Computed values

When one F atom captured by the Ni monovacancy in Al3Ni2 (space group P-3m1, No. 164) (F coordinated by 2 Al, vacancy formation energy included, F referenced to F2 gas and removed Ni to elemental Ni) is calculated with RPBE on rescaled r2SCAN geometries (remark: not checked against measurements), the energy of solution ΔE_sol (ZPE not included) is -1.13 eV and the energy of dissolution (r2SCAN ZPVE included) is -1.11 eV. When the reaction Zn(C2H5)2(g) → ZnC2H5* + C2H5* (dissociative adsorption; ZnC2H5 goes to the Sb atom and C2H5 to the Ga atom) at two bonded surface atoms (bare Ga and bare Sb) on clean GaSb(110) surface (1.58 nm² supercell) is calculated with rev-vdW-DF2//r2SCAN+rVV10 (remark: r2SCAN+rVV10 missed its lab check on barriers), the activation barrier from the adsorbed state is 0.22 eV, the transition-state energy relative to the separated reactants is -0.42 eV, the barrier for the reverse reaction is 0.68 eV and the maximum uphill energy along the reaction pathway, from any state to any later one is 0.22 eV. We ran DD-PBE0 on HSE06 geometries on Ge on Al's site next to Mg on Al's site in alpha-Al2O3 (space group R-3c) (charge +1, spin 1/2, about C1 symmetry, nucleus: O with 4 Al at 1.87 to 2.03 Å, 2.56 Å from the atom with the most spin) (remark: HSE06, which gave the structure, may spread the hole too far; the sign means little, as η is near 1) and found that its C_Q(¹⁷O) is -0.98 MHz. When the ligand exchange Ti(CH3CH(CH3)O)4 + SiH2Cl2 → Ti(CH3CH(CH3)O)3Cl + SiH2ClOCH(CH3)2 in the gas phase is calculated with transition-state theory with Eckart tunneling on ωB97M-V//ωB97X-D3(BJ) (remark: not checked against measurements; overstated, as the saddle lies below the reactants), the log10 of the per-collision reaction probability at 100 °C in the high-pressure limit is -7.3, the log10 of the per-collision reaction probability at 200 °C in the high-pressure limit is -7.2, the log10 of the per-collision reaction probability at 300 °C in the high-pressure limit is -7.1 and the log10 of the per-collision reaction probability at 400 °C in the high-pressure limit is -7.1. When yttrium-doped GaAs (F-43m) with a dopant concentration of 6.9×10²⁰ atoms/cm³ (3.12% of the gallium replaced) (periodically doped with neutral impurities, r2SCAN cell parameters from before doping, excluding SOC) is calculated with DFT (r2SCAN) (remark: the same calculation in HSE06 missed its lab check), the calculated bandgap shift upon doping, measured between the host-like band edges is 0.084 eV. We ran HSE06 (partly with r2SCAN force constants) + T-matrix and Boltzmann transport on a zinc dopant on an indium site in cubic In2O3 (In(C2) site, charge 0, 1 unpaired electron, defect density 1×10^20 cm^-3) (remark: the same calculation in r2SCAN missed its lab check; leaves out scattering by the defect's spin or reorientation; the change in the bonds probably reaches beyond the atoms calculated) and found that its average mass-only phonon-defect scattering rate at 0.5 THz is 0.0027 ns⁻¹, its average mass-only phonon-defect scattering rate at 1 THz is 0.042 ns⁻¹, its average mass-only phonon-defect scattering rate at 1.5 THz is 0.21 ns⁻¹, its average mass-only phonon-defect scattering rate at 2 THz is 0.67 ns⁻¹, its average mass-only phonon-defect scattering rate at 3 THz is 4.1 ns⁻¹ and its average mass-only phonon-defect scattering rate at 4 THz is 18 ns⁻¹. When the reaction O-SiCl3* + H2 → O-SiHCl2* + HCl (co-reactant's ligand exchange; following O-H* + SiCl4 → O-SiCl3* + HCl; the grafted Si is bonded to one O of the surface) on (101) surface of α-cristobalite SiO2 with 4.9 Q³ silanols per nm² (cell area 1.63 nm²) is calculated with RPBE//r2SCAN+rVV10 (remark: r2SCAN+rVV10 missed its lab check on barriers), the E_a (from the adsorbed state) is 2.24 eV, the transition-state energy relative to the separated reactants is 2.31 eV, the ΔE‡_rev (adsorbed products → TS) is 1.61 eV and the overall barrier height including desorption, max(E_j − E_i) over all states i and later states j is 2.31 eV. We ran DFT (r2SCAN) on Pt substituting for Pd in amorphous Pd80Si20 (avg. over sites) (remark: not checked against measurements; a learned potential made the glass; sites were chosen for an easy hop of the host's atom) and found that its attractive interaction energy with a neighbouring Pd vacancy (negative if repulsive) is -0.04 eV and its ΔE‡ for the hop into a neighboring Pd vacancy is 0.36 eV.